a single Hf vacancy at the mixed Hf/Si-terminated HfSi(110) surface (FeB type) (unreconstructed surface) was studied in r2SCAN + transition-state theory with r2SCAN vibrations (remark: this method missed its lab check on pure metals' adatoms; a lower path may exist; another, rearranged cut of this plane is lower; this ideal face wouldn't be stable in equilibrium), where its log10 of the defect diffusivity perpendicular to [001] in cm²/s at 300 °C equals -39.3.
Within HSE, substitutional arsenic on the germanium site in alpha-quartz GeO2 in P3_121, #152 (Δμ_i = 0 for all elements, relative to the elemental phases) (remark: not checked against measurements) is found to have a formation energy with the Fermi level at midgap of 1.33 eV, a most stable charge state with the Fermi level at midgap of 1 e, a formation energy at the VBM for charge state +1 of -1.60 eV and a formation energy at the VBM for charge state -1 of 7.29 eV.